r2SCAN+rVV10 gives Al(100) [Fm-3m] on a SiB3(100) [Imma] substrate a shortest distance across the interface of 2.27 Å and an interfacial dipole energy of -0.660 eV. HSE06 hybrid DFT predicts that CdTeI in C2/m has an electron complexity factor (HSE06) of 2.2, a HSE06 electron effective mass along the lightest direction of 0.16 m₀, a largest principal electron effective mass (HSE06) of 0.47 m₀, a minimum vertical separation between the two lowest conduction bands near the CBM (HSE06) of 1.03 eV, an assured electron complexity factor (HSE06) of 2.2 and an assured electron density-of-states effective mass (HSE06) of 0.48 m₀. r2SCAN+rVV10 with HSE06 band edges gives SrSnO3(001) [Pnma] on a Pb2O3(100) [P2_1/c] substrate a barrier height for holes going from SrSnO3 to Pb2O3 of -1.78 eV and a barrier height for electrons going from Pb2O3 to SrSnO3 of -0.193 eV. r2SCAN+rVV10 predicts that CaF2(110) [Fm-3m] on a HgCdTe2(100) [P-4m2] [zincblende (110)] substrate, coincidence cell 3 has a separation work of 0.245 J/m^2, a shortest distance across the interface of 2.18 Å and an interfacial dipole energy of -1.62 eV. a dielectric-dependent hybrid with spin–orbit coupling predicts that the K0.5Na0.5Ta0.25Nb0.75O3–LaAl0.5Sc0.5O3 heterointerface, coherently strained to (001)-oriented BaTiO3 (remark: this method failed a lab check: barrier for electrons) has a barrier height for electrons going from K0.5Na0.5Ta0.25Nb0.75O3 to LaAl0.5Sc0.5O3 of 3.05 eV. r2SCAN+rVV10 gives a Ru(0001)/rock salt-structured CaO(001) stack (remark: this method failed a lab check: a work of adhesion's change between two substrates) an ideal work of separation (W_sep) of 1.05 J/m^2, a work of adhesion (limited to the metal's work of cohesion) of 1.05 J/m^2 and a wetting angle of 132 degrees. r2SCAN+rVV10 with HSE06 band edges predicts that Na3P(0001) [P6_3/mmc] on a SnSe(010) [Cmcm] substrate, coincidence cell 2 has a barrier height for holes going from Na3P to SnSe of -0.231 eV and a barrier height for electrons going from SnSe to Na3P of 0.438 eV. r2SCAN+rVV10 predicts that R-3c LaCuO3(01-12) on P42/mbc PdSe(001) (remark: this method failed a lab check: work of separation) has a separation work of 1.21 J/m^2. r2SCAN+rVV10 predicts that Pt(111) [Fm-3m] on a Tm(10-10) [P6_3/mmc] substrate, coincidence cell 3 has a separation work of 5.32 J/m^2, a shortest distance across the interface of 2.56 Å and a Φ(Pt) − Φ(Tm) of 2.30 eV. r2SCAN+rVV10 with HSE06 band edges gives a W(110) [Im-3m] contact to Pb2ZrTiO6(110) [I4mm] [perovskite (100)] (remark: this method failed a lab check: a barrier's change between two metals on one substrate) a Schottky barrier to the valence band of 3.02 eV. r2SCAN+rVV10 predicts that PbClF(001) [P4/nmm] on a BaTiO3(100) [P4mm] substrate has a separation work of 0.693 J/m^2, a shortest distance across the interface of 2.61 Å and an interfacial dipole energy of -0.550 eV. r2SCAN+rVV10 gives CoSi2(111) [Fm-3m] on a Sb2Te3(0001) [R-3m] substrate (remark: this method failed a lab check: work of separation) a separation work of 0.553 J/m^2. r2SCAN+rVV10 predicts that SrMg2As2(0001) [P-3m1] on a MnS(100) [Fm-3m] substrate has a separation work of 0.799 J/m^2, a shortest distance across the interface of 2.53 Å and an interfacial dipole energy of -0.434 eV. r2SCAN+rVV10 predicts that Ba2NF(10-14) [R-3m] on a MoSe2(0001) [P6_3/mmc] substrate has a separation work of 0.609 J/m^2, a shortest distance across the interface of 3.37 Å and an interfacial dipole energy of -2.03 eV. r2SCAN+rVV10 predicts that Cmc21 Al4CO4(010) on P63/mmc WS2(0001) has a separation work of 0.230 J/m^2, a shortest distance across the interface of 2.99 Å and an interfacial dipole energy of -0.0720 eV. r2SCAN+rVV10 predicts that SrH2(100) [Pnma] on a ZnS(110) [F-43m] substrate has a separation work of 1.03 J/m^2, a shortest distance across the interface of 1.62 Å and an interfacial dipole energy of -1.59 eV. r2SCAN+rVV10 predicts that a Sb(0001)/wurtzite-structured BeO(10−10) stack (remark: this method failed a lab check: a work of adhesion's change between two substrates) has an ideal work of separation (W_sep) of 0.280 J/m^2, a work of adhesion (limited to the metal's work of cohesion) of 0.282 J/m^2 and a wetting angle of 93.6 degrees. r2SCAN+rVV10 predicts that Fm-3m TiN(100) on F-43m CdTe(100) has a shortest distance across the interface of 2.45 Å and an interfacial dipole energy of -1.03 eV. r2SCAN+rVV10 gives P21/c As2S3(010) on F-43m InP(110) a separation work of 0.383 J/m^2, a shortest distance across the interface of 2.89 Å and an interfacial dipole energy of -0.314 eV. r2SCAN+rVV10 predicts that Pm-3m BaSnO3(110) on F-43m CdS(110) has a separation work of 1.32 J/m^2, a shortest distance across the interface of 2.45 Å and an interfacial dipole energy of -0.577 eV. r2SCAN+rVV10 predicts that Si3Ge(112) [P-4m2] [diamond structure (110)] on a CuGaSe2(110) [I-42d] substrate has a separation work of 1.90 J/m^2, a shortest distance across the interface of 2.25 Å and an interfacial dipole energy of 0.186 eV. HSE06 with r2SCAN's spin-orbit shift gives the PtSeS/Mo0.75W0.25Se2 vdW heterojunction a calculated E_g(Mo0.75W0.25Se2) of 1.78 eV and a calculated E_g(PtSeS) of 2.11 eV. r2SCAN+rVV10 predicts that MoSe2(0001) [P6_3/mmc] on a SeO2(100) [P4_2/mbc] substrate has a separation work of 0.165 J/m^2, a shortest distance across the interface of 2.93 Å and an interfacial dipole energy of 0.147 eV. r2SCAN+rVV10 gives RbLaSe2(0001) [R-3m] on a CuPN2(100) [I-42d] substrate a separation work of 0.534 J/m^2, a shortest distance across the interface of 2.96 Å and an interfacial dipole energy of -3.02 eV. r2SCAN+rVV10 gives NiAl(110) [Pm-3m] on a GaSb(110) [F-43m] substrate (remark: this method failed a lab check: work of separation) a separation work of 1.39 J/m^2. r2SCAN+rVV10 with HSE06 band edges predicts that a Ta(110)/ZrO2(101) (tetragonal zirconia type) stack has a Schottky barrier to the conduction band of 1.43 eV. r2SCAN+rVV10 gives a Ni(111)/HfO2(210) (polar orthorhombic hafnia type) stack (remark: this method failed a lab check: a work of adhesion's change between two substrates) an ideal work of separation (W_sep) of 1.52 J/m^2, a work of adhesion (limited to the metal's work of cohesion) of 1.52 J/m^2 and a wetting angle of 113 degrees. r2SCAN+rVV10 with HSE06 band edges gives a Ru(0001) [P6_3/mmc] contact to Rb2PtCl6(111) [Fm-3m] (remark: this method failed a lab check: a barrier's change between two metals on one substrate) a Schottky barrier to the conduction band of 1.15 eV and a Schottky barrier to the valence band of 1.86 eV. r2SCAN+rVV10 with HSE06 band edges gives ZnP2(001) [P4_32_12] on a CaMoO4(001) [I4_1/a] substrate a barrier height for holes going from ZnP2 to CaMoO4 of 3.54 eV and a barrier height for electrons going from CaMoO4 to ZnP2 of 0.850 eV. r2SCAN+rVV10 with HSE06 band edges gives a CuAl(10-1) [C2/m] contact to Y2SiO5(11-1) [C2/c] (remark: this method failed a lab check: a barrier's change between two metals on one substrate) a Schottky barrier to the conduction band of 1.49 eV and a Schottky barrier to the valence band of 5.07 eV. r2SCAN+rVV10 predicts that Ge(111) [Fd-3m] on a SnS(100) [Pnma] substrate has a separation work of 0.660 J/m^2, a shortest distance across the interface of 2.29 Å and an interfacial dipole energy of 0.425 eV. r2SCAN+rVV10 with HSE06 band edges predicts that HfS2(0001) [P-3m1] on an AuI(001) [P4_2/ncm] substrate has a barrier height for holes going from HfS2 to AuI of -1.27 eV and a barrier height for electrons going from AuI to HfS2 of -1.53 eV.